First-principles data

With DFT (r2SCAN), we obtain for the (010) face of AgW [No. 67] (8.9 Å film) a vacuum work function of 4.64 eV.